Computed values

compound, space group, system, functional, result
ZnAl2GeSe6, P-4, -, r2SCAN+rVV10, cell volume per atom 24.5 Å3/atom
HfCr9, P4/mmm, -, r2SCAN+rVV10, ΔE_f 0.06 eV/atom
CoHfO3, Pnma, -, r2SCAN+U, net magnetic moment μ 0.00 μB per atom
dehydrated dioptase (CuSiO3), -, -, r2SCAN meta-GGA, net magnetic moment μ 0.00 μB per atom
Hf3CdB4, P-6m2, -, r2SCAN meta-GGA, cell volume per atom 12.9 Å3/atom
La3MoS6, P2_1/m, -, HSE06+D3, calculated band gap E_g 1.20 eV
Ti4MnNi3Pb2Sb2, Cmm2, -, DFT (PBEsol), ΔE_f -0.36 eV/atom
AcNiO3, Pm-3m, spin-unpolarized, r2SCAN meta-GGA, cell volume per atom 11.7 Å3/atom